Simulation summary

Compound & Case & Functional & Remark & Optical (vertical) defect level for charge +3 → +2, referenced to the valence band edge of GaN [eV] & Lattice relaxation energy following the vertical +3 → +2 transition [eV] & Mass-weighted distortion ΔQ (+3/+2) [amu^½ Å] \\
\hline
near-interface V_N, Si$_3$N$_4$ on the polar faces of GaN & 1.2 Å deep in a-Si$_3$N$_4$ on Ga-face GaN (0001), interface 1, 1 Ga + 2 Si neighbours & hybrid DFT (HSE06) & one site in one model; a metastable level; this method missed its lab check & 2.87 & 1.71 & 4.2 \\